m-ZrO2, O-site C paired with Zr-site Ta, charge 0, spin 1/2, on the O site with 4 Zr at a mean 2.21 Å, about C1 symmetry, nucleus: Ta with 6 O at 1.95 to 2.28 Å and 1 C at 2.04 Å, part of the defect, 2.04 Å from the atom with the most spin
functional: r2SCAN on HSE06 geometries
remark: transition-metal guests' couplings missed their lab check; this charge is never the stable one; the isotropic part lacks core polarization; in a test radical the isotropic part was over 25% off the all-electron value
axial component b of the ¹⁸¹Ta hyperfine tensor (A∥ = A_iso + 2b): 3.03 MHz

baddeleyite-type HfO2, O-site N paired with Hf-site Ta, charge -1, spin 1/2, on the O site with 4 Hf at a mean 2.20 Å, about C1 symmetry, nucleus: Ta with 6 O at 2.05 to 2.24 Å and 1 N at 2.12 Å, part of the defect and with the most spin
functional: hybrid DFT (HSE06)
remark: transition-metal guests' couplings missed their lab check; the orbital term is left out, and may be large; the isotropic part lacks core polarization; in a test radical the isotropic part was over 25% off the all-electron value
axial component b of the ¹⁸¹Ta hyperfine tensor (A∥ = A_iso + 2b): -66.6 MHz

HfZrO4 (space group Pc), Hf-site Ga paired with Hf-site Ta, polar orthorhombic phase, Hf and Zr in alternate (001) planes, charge -1, spin 1/2, about C1 symmetry, nucleus: Ta with 7 O at 1.98 to 2.33 Å, part of the defect and with the most spin
functional: r2SCAN on HSE06 geometries
remark: transition-metal guests' couplings missed their lab check; the orbital term is left out, and may be large; the isotropic part lacks core polarization; in a test radical the isotropic part was over 25% off the all-electron value
axial component b of the ¹⁸¹Ta hyperfine tensor (A∥ = A_iso + 2b): -61.4 MHz